Simulation summary

At the r2SCAN+rVV10 level, a top La atom (originally bonded to 6 O) carrying 3 Cl and 2 py (the surface has 3 H on its O atoms; py = pyridine) on La2O3(0001) (hexagonal, bare surface) (simulation cell with a 1.20 nm² cross-section parallel to the surface) (remark: a state may be metastable) shows a Bader net atomic charge (NAC) of La of 2.13 e, a summed ligand Bader charge of -2.33 e, an outward movement of the La atom of 1.47 Å, a shortest La-surface bond distance, d_min of 2.22 Å and a no. of La-surface bonds left of 3.